First-principles data

| Crystal | System | Method | Remark | Result |
|---|---|---|---|---|
| β-Ga2O3 (C2/m) with Sn on 1.67% of the Ga sites (6.3×10²⁰ cm⁻³) | periodic array of neutral dopants, site beside 6 O, at the undoped r2SCAN lattice, site symmetry m, no spin-orbit coupling | LAK on r2SCAN geometries | the same calculation in HSE06 missed its lab check | theoretical energy gap change of the dopant-free host with an equal number of excess electrons in a homogeneous neutralizing background -0.003 eV; blue shift of the absorption edge of the undoped host at the same electron concentration in jellium 0.826 eV; electron optical effective mass (undoped host, same electron concentration, jellium background) 0.393 m_0; unscreened plasma frequency of the undoped host with the same number of electrons in a jellium background 1.49 eV |
| MoS₂ (2H polytype, P63/mmc) containing 7.7×10²⁰ P atoms per cm³ on 2.08% of its S lattice sites | bulk layered compound, periodic impurities in the neutral charge state, lattice vectors from r2SCAN+rVV10 before doping, SOC off | TASK on r2SCAN+rVV10 geometries | the same calculation in HSE06 missed its lab check; the band edge that is followed isn't the host's outermost in this method | theoretical bandgap shift of the undoped host with the same number of holes and a uniform compensating background 0.007 eV |
| InAs:Be (F-43m, N_Be = 5.6×10²⁰ cm⁻³, 3.12% of In sites) | neutral dopants in a periodic supercell, lattice constants fixed at the undoped r2SCAN+rVV10 values, without SOC | DFT (r2SCAN) | the same calculation in HSE06 missed its lab check | theoretical bandgap shift of the undoped host with the same number of holes and a uniform compensating background 0.010 eV; absorption-edge upshift ΔE (undoped host + jellium, same hole concentration p) 0.405 eV; optical effective mass of the undoped host with the same number of holes in a jellium background 0.476 m_0; unscreened ħω_p (undoped host, same hole concentration in jellium) 1.27 eV |
| B-doped 4H-SiC (P6₃mc, 1.56% of Si sites substituted, 7.6×10²⁰ cm⁻³) | uncharged dopants in a regular array, each on a hexagonal site next to 4 carbon atoms, r2SCAN lattice as before doping, 3m symmetry at the dopant, SOC ignored | DFT (r2SCAN) | the same calculation in HSE06 missed its lab check; another form is close in energy, and other methods may prefer it | theoretical bandgap shift of the undoped host with the same number of holes and a uniform compensating background 0.019 eV; optical effective mass of the undoped host with the same number of holes in a jellium background 1.11 m_0; unscreened ħω_p (undoped host, same hole concentration in jellium) 0.971 eV |
| nitrogen-doped 4H-SiC (P6_3mc) containing 1.0×10²¹ cm⁻³ of substitutional N_C (2.08% of that sublattice) | r2SCAN cell dimensions of the dopant-free crystal, periodic neutral dopants, k site 4-fold coordinated by Si, local point group 3m, spin-orbit effects excluded | TASK on r2SCAN geometries | the same calculation in HSE06 missed its lab check; another form is close in energy, and other methods may prefer it | theoretical energy gap change of the dopant-free host with an equal number of excess electrons in a homogeneous neutralizing background -0.026 eV; electron optical effective mass (undoped host, same electron concentration, jellium background) 0.417 m_0; unscreened plasma frequency of the undoped host with the same number of electrons in a jellium background 1.83 eV |
| GaN in the P63mc structure containing 9.2×10²⁰ silicon impurities per cubic centimeter on 2.08% of the gallium lattice positions | neutral dopants arranged periodically, fixed undoped r2SCAN cell, without spin-orbit interaction | LAK on r2SCAN geometries | the same calculation in HSE06 missed its lab check | theoretical energy gap change of the dopant-free host with an equal number of excess electrons in a homogeneous neutralizing background -0.016 eV; blue shift of the absorption edge of the undoped host at the same electron concentration in jellium 1.277 eV; electron optical effective mass (undoped host, same electron concentration, jellium background) 0.419 m_0; unscreened plasma frequency of the undoped host with the same number of electrons in a jellium background 1.74 eV |
| Ga-doped 4H-SiC (P6₃mc, 1.56% of Si sites substituted, 7.6×10²⁰ cm⁻³) | uncharged dopants in a regular array, each on a hexagonal site next to 4 carbon atoms, r2SCAN lattice as before doping, 3m symmetry at the dopant, SOC ignored | DFT (r2SCAN) | the same calculation in HSE06 missed its lab check; another form is close in energy, and other methods may prefer it | theoretical bandgap shift of the undoped host with the same number of holes and a uniform compensating background 0.019 eV; optical effective mass of the undoped host with the same number of holes in a jellium background 1.11 m_0; unscreened ħω_p (undoped host, same hole concentration in jellium) 0.971 eV |
| ZnO in the P63mc structure containing 8.8×10²⁰ aluminum impurities per cubic centimeter on 2.08% of the zinc lattice positions | neutral dopants arranged periodically, fixed undoped r2SCAN cell, without spin-orbit interaction | HSE06 on r2SCAN geometries | this method missed its lab check | theoretical energy gap change of the dopant-free host with an equal number of excess electrons in a homogeneous neutralizing background -0.105 eV; blue shift of the absorption edge of the undoped host at the same electron concentration in jellium 1.056 eV; electron optical effective mass (undoped host, same electron concentration, jellium background) 0.411 m_0; unscreened plasma frequency of the undoped host with the same number of electrons in a jellium background 1.72 eV |
| crystalline germanium (Fd-3m) with 3.4×10²⁰ cm⁻³ of arsenic impurities occupying 0.781% of the lattice sites | periodically repeated neutral dopants, lattice constants fixed at the undoped r2SCAN values, no SOC, L-point conduction band edge | HSE06 on r2SCAN geometries | this method missed its lab check; the band edge that is followed isn't the host's outermost in this method | theoretical energy gap change of the dopant-free host with an equal number of excess electrons in a homogeneous neutralizing background -0.015 eV |
| InP:Si (F-43m, N_Si = 7.3×10²⁰ cm⁻³, 3.7% of In sites) | neutral dopants in a periodic supercell, lattice constants fixed at the undoped r2SCAN+rVV10 values, without SOC | LAK on r2SCAN geometries | the same calculation in HSE06 missed its lab check | theoretical energy gap change of the dopant-free host with an equal number of excess electrons in a homogeneous neutralizing background -0.006 eV |
| Zr-substituted beta-Ga₂O₃ (C2/m, Ga-site fraction 2.5%, dopant concentration 9.5×10²⁰ cm⁻³) | periodic supercell, dopant charge state q = 0, site next to 6 O, undoped r2SCAN cell parameters, SOC not included | LAK on r2SCAN geometries | the same calculation in HSE06 missed its lab check | theoretical energy gap change of the dopant-free host with an equal number of excess electrons in a homogeneous neutralizing background -0.005 eV; blue shift of the absorption edge of the undoped host at the same electron concentration in jellium 1.024 eV; electron optical effective mass (undoped host, same electron concentration, jellium background) 0.427 m_0; unscreened plasma frequency of the undoped host with the same number of electrons in a jellium background 1.75 eV |
| 3C-SiC:Al (F-43m, 1.56% of Si sites, [Al] = 7.6×10²⁰ cm⁻³) | neutral dopants arranged periodically, fixed undoped r2SCAN cell, without spin-orbit interaction | LAK on r2SCAN geometries | the same calculation in HSE06 missed its lab check | theoretical bandgap shift of the undoped host with the same number of holes and a uniform compensating background 0.021 eV; optical effective mass of the undoped host with the same number of holes in a jellium background 0.693 m_0; unscreened ħω_p (undoped host, same hole concentration in jellium) 1.23 eV |
| heavily bromine-doped ZnO (P63mc, 6.25% of the oxygen replaced, 2.6×10²¹ dopant atoms/cm³) | neutral dopants arranged periodically, fixed undoped r2SCAN cell, without spin-orbit interaction | HSE06 on r2SCAN geometries | this method missed its lab check | theoretical energy gap change of the dopant-free host with an equal number of excess electrons in a homogeneous neutralizing background -0.273 eV; blue shift of the absorption edge of the undoped host at the same electron concentration in jellium 1.819 eV; electron optical effective mass (undoped host, same electron concentration, jellium background) 0.531 m_0; unscreened plasma frequency of the undoped host with the same number of electrons in a jellium background 2.62 eV |
| MoS₂ (2H polytype, P63/mmc) containing 7.7×10²⁰ V atoms per cm³ on 4.17% of its Mo lattice sites | bulk layered compound, periodic impurities in the neutral charge state, lattice vectors from r2SCAN+rVV10 before doping, SOC off | r2SCAN on r2SCAN+rVV10 geometries | the same calculation in HSE06 missed its lab check | theoretical bandgap shift of the undoped host with the same number of holes and a uniform compensating background 0.009 eV; optical effective mass of the undoped host with the same number of holes in a jellium background 0.861 m_0; unscreened ħω_p (undoped host, same hole concentration in jellium) 1.11 eV |
| heavily titanium-doped ZnO (P63mc, 6.25% of the zinc replaced, 2.6×10²¹ dopant atoms/cm³) | neutral dopants arranged periodically, fixed undoped r2SCAN cell, without spin-orbit interaction | DFT (r2SCAN) | the same calculation in HSE06 missed its lab check | theoretical energy gap change of the dopant-free host with an equal number of excess electrons in a homogeneous neutralizing background -0.057 eV; blue shift of the absorption edge of the undoped host at the same electron concentration in jellium 1.958 eV; electron optical effective mass (undoped host, same electron concentration, jellium background) 0.583 m_0; unscreened plasma frequency of the undoped host with the same number of electrons in a jellium background 2.50 eV |
| InP (F-43m) with Te on 3.7% of the P sites (7.3×10²⁰ cm⁻³) | periodic array of neutral dopants, at the undoped r2SCAN+rVV10 lattice, no spin-orbit coupling | HSE06 on r2SCAN geometries | this method missed its lab check | theoretical energy gap change of the dopant-free host with an equal number of excess electrons in a homogeneous neutralizing background -0.043 eV |
| beta-Ga₂O₃ (C2/m) containing 3.2×10²¹ germanium atoms per cubic centimeter in place of 8.33% of its gallium atoms | charge-neutral periodic doping, site bonded to 4 oxygen atoms, cell fixed to the undoped r2SCAN lattice, dopant site symmetry m, no spin-orbit interaction | TASK on r2SCAN geometries | the same calculation in HSE06 missed its lab check; another form is close in energy, and other methods may prefer it | theoretical energy gap change of the dopant-free host with an equal number of excess electrons in a homogeneous neutralizing background -0.112 eV; blue shift of the absorption edge of the undoped host at the same electron concentration in jellium 1.733 eV; electron optical effective mass (undoped host, same electron concentration, jellium background) 0.593 m_0; unscreened plasma frequency of the undoped host with the same number of electrons in a jellium background 2.72 eV |
| crystalline silicon (Fd-3m) with 9.2×10²⁰ cm⁻³ of boron impurities occupying 1.85% of the lattice sites | neutral dopants arranged periodically, fixed undoped r2SCAN cell, without spin-orbit interaction | HSE06 on r2SCAN geometries | this method missed its lab check | theoretical bandgap shift of the undoped host with the same number of holes and a uniform compensating background -0.014 eV; optical effective mass of the undoped host with the same number of holes in a jellium background 0.372 m_0; unscreened ħω_p (undoped host, same hole concentration in jellium) 1.85 eV |
| InP:Mg (F-43m, N_Mg = 7.3×10²⁰ cm⁻³, 3.7% of In sites) | neutral dopants in a periodic supercell, lattice constants fixed at the undoped r2SCAN+rVV10 values, without SOC | HSE06 on r2SCAN geometries | this method missed its lab check | theoretical bandgap shift of the undoped host with the same number of holes and a uniform compensating background -0.012 eV; absorption-edge upshift ΔE (undoped host + jellium, same hole concentration p) 0.377 eV; optical effective mass of the undoped host with the same number of holes in a jellium background 0.496 m_0; unscreened ħω_p (undoped host, same hole concentration in jellium) 1.42 eV |
| InAs (F-43m) with Cd on 3.7% of the In sites (6.6×10²⁰ cm⁻³) | periodic array of neutral dopants, at the undoped r2SCAN+rVV10 lattice, no spin-orbit coupling | TASK on r2SCAN geometries | the same calculation in HSE06 missed its lab check | theoretical bandgap shift of the undoped host with the same number of holes and a uniform compensating background 0.014 eV; absorption-edge upshift ΔE (undoped host + jellium, same hole concentration p) 0.416 eV; optical effective mass of the undoped host with the same number of holes in a jellium background 0.467 m_0; unscreened ħω_p (undoped host, same hole concentration in jellium) 1.39 eV |
| scandium-doped R3m InGaZnO₄ with a dopant concentration of 3.1×10²¹ cm⁻³ (25% of the zinc sites) | Ga and Zn on separate crystal planes, periodically arranged neutral dopants, cell fixed to the undoped r2SCAN one, spin-orbit interaction omitted | DFT (r2SCAN) | the same calculation in HSE06 missed its lab check | theoretical energy gap change of the dopant-free host with an equal number of excess electrons in a homogeneous neutralizing background -0.003 eV; blue shift of the absorption edge of the undoped host at the same electron concentration in jellium 1.999 eV; electron optical effective mass (undoped host, same electron concentration, jellium background) 0.656 m_0; unscreened plasma frequency of the undoped host with the same number of electrons in a jellium background 2.54 eV |
| ZnO (P63mc) with I on 6.25% of the O sites (2.6×10²¹ cm⁻³) | periodic array of neutral dopants, at the undoped r2SCAN lattice, no spin-orbit coupling | DFT (r2SCAN) | the same calculation in HSE06 missed its lab check | theoretical energy gap change of the dopant-free host with an equal number of excess electrons in a homogeneous neutralizing background -0.057 eV; blue shift of the absorption edge of the undoped host at the same electron concentration in jellium 1.958 eV; electron optical effective mass (undoped host, same electron concentration, jellium background) 0.583 m_0; unscreened plasma frequency of the undoped host with the same number of electrons in a jellium background 2.50 eV |
| SnO2 (P42/mnm) with F on 2.08% of the O sites (1.1×10²¹ cm⁻³) | periodic array of neutral dopants, at the undoped r2SCAN lattice, no spin-orbit coupling | DFT (r2SCAN) | the same calculation in HSE06 missed its lab check | theoretical energy gap change of the dopant-free host with an equal number of excess electrons in a homogeneous neutralizing background -0.007 eV; blue shift of the absorption edge of the undoped host at the same electron concentration in jellium 1.483 eV; electron optical effective mass (undoped host, same electron concentration, jellium background) 0.405 m_0; unscreened plasma frequency of the undoped host with the same number of electrons in a jellium background 1.98 eV |
| GaAs (F-43m) with S on 1.56% of the As sites (3.4×10²⁰ cm⁻³) | periodic array of neutral dopants, at the undoped r2SCAN lattice, no spin-orbit coupling | TASK on r2SCAN geometries | the same calculation in HSE06 missed its lab check | theoretical energy gap change of the dopant-free host with an equal number of excess electrons in a homogeneous neutralizing background -0.006 eV |
| SnO₂ (space group P42/mnm) with 1.04% of the O atoms replaced by F (5.7×10²⁰ cm⁻³) | neutral dopants arranged periodically, fixed undoped r2SCAN cell, without spin-orbit interaction | TASK on r2SCAN geometries | the same calculation in HSE06 missed its lab check | theoretical energy gap change of the dopant-free host with an equal number of excess electrons in a homogeneous neutralizing background -0.010 eV; blue shift of the absorption edge of the undoped host at the same electron concentration in jellium 0.949 eV; electron optical effective mass (undoped host, same electron concentration, jellium background) 0.357 m_0; unscreened plasma frequency of the undoped host with the same number of electrons in a jellium background 1.49 eV |
| 2H-MoSe2 (P63/mmc) with Ta on 12.5% of the Mo sites (2.0×10²¹ cm⁻³) | bulk layered crystal, periodic array of neutral dopants, at the undoped r2SCAN+rVV10 lattice, no spin-orbit coupling | TASK on r2SCAN+rVV10 geometries | the same calculation in HSE06 missed its lab check | theoretical bandgap shift of the undoped host with the same number of holes and a uniform compensating background 0.012 eV |
| ZnO in the P63mc structure containing 8.8×10²⁰ hydrogen impurities per cubic centimeter on 2.08% of the oxygen lattice positions | neutral dopants in a periodic supercell, lattice constants fixed at the undoped r2SCAN values, 3m site symmetry, without SOC | LAK on r2SCAN geometries | the same calculation in HSE06 missed its lab check; another form is close in energy, and other methods may prefer it | theoretical energy gap change of the dopant-free host with an equal number of excess electrons in a homogeneous neutralizing background -0.006 eV; blue shift of the absorption edge of the undoped host at the same electron concentration in jellium 1.136 eV; electron optical effective mass (undoped host, same electron concentration, jellium background) 0.438 m_0; unscreened plasma frequency of the undoped host with the same number of electrons in a jellium background 1.67 eV |
| ZnO in the P63mc structure containing 8.8×10²⁰ fluorine impurities per cubic centimeter on 2.08% of the oxygen lattice positions | neutral dopants arranged periodically, fixed undoped r2SCAN cell, without spin-orbit interaction | LAK on r2SCAN geometries | the same calculation in HSE06 missed its lab check | theoretical energy gap change of the dopant-free host with an equal number of excess electrons in a homogeneous neutralizing background -0.006 eV; blue shift of the absorption edge of the undoped host at the same electron concentration in jellium 1.136 eV; electron optical effective mass (undoped host, same electron concentration, jellium background) 0.438 m_0; unscreened plasma frequency of the undoped host with the same number of electrons in a jellium background 1.67 eV |
| GaN (P63mc) with Ge on 6.25% of the Ga sites (2.7×10²¹ cm⁻³) | periodic array of neutral dopants, at the undoped r2SCAN lattice, no spin-orbit coupling | LAK on r2SCAN geometries | the same calculation in HSE06 missed its lab check | theoretical energy gap change of the dopant-free host with an equal number of excess electrons in a homogeneous neutralizing background -0.051 eV; blue shift of the absorption edge of the undoped host at the same electron concentration in jellium 2.135 eV; electron optical effective mass (undoped host, same electron concentration, jellium background) 0.625 m_0; unscreened plasma frequency of the undoped host with the same number of electrons in a jellium background 2.46 eV |
| InP (F-43m) with S on 3.12% of the P sites (6.1×10²⁰ cm⁻³) | periodic array of neutral dopants, at the undoped r2SCAN+rVV10 lattice, no spin-orbit coupling | HSE06 on r2SCAN geometries | this method missed its lab check | theoretical energy gap change of the dopant-free host with an equal number of excess electrons in a homogeneous neutralizing background -0.034 eV |
| WSe₂ (2H polytype, P63/mmc) containing 6.7×10²⁰ Nb atoms per cm³ on 4.17% of its W lattice sites | bulk layered compound, periodic impurities in the neutral charge state, lattice vectors from r2SCAN+rVV10 before doping, SOC off | r2SCAN on r2SCAN+rVV10 geometries | the same calculation in HSE06 missed its lab check | theoretical bandgap shift of the undoped host with the same number of holes and a uniform compensating background 0.008 eV |
| InP (F-43m) with Te on 6.25% of the P sites (1.2×10²¹ cm⁻³) | periodic array of neutral dopants, at the undoped r2SCAN+rVV10 lattice, no spin-orbit coupling | LAK on r2SCAN geometries | the same calculation in HSE06 missed its lab check | theoretical energy gap change of the dopant-free host with an equal number of excess electrons in a homogeneous neutralizing background -0.007 eV |